Calculated properties

- In4PAs3 (space group Pmm2): GGA-PBE bulk modulus 51 GPa
- SrEuSi3Ge (space group Imm2): PET-OMat-S (machine-learned potential) bulk modulus 53 GPa
- NbTi2Zr2N5 (space group Immm): PET-OMAD-S (machine-learned potential) bulk modulus 258 GPa
- Al2CS (space group R3m): PET-MAD-S 1.6+D3(BJ) (machine-learned potential) bulk modulus 101 GPa
- Sn3GeSi2 (space group Imm2): PET-OMAD-S (machine-learned potential) bulk modulus 55 GPa
- MoCrCa2O8 (space group I-4m2): MACE-MPA-0 (machine-learned potential) bulk modulus 69 GPa
- CuAu-ordered Ga2SbAs: GGA-PBEsol bulk modulus 60 GPa
- Al4P3N (space group P-43m): GGA-PBE bulk modulus 96 GPa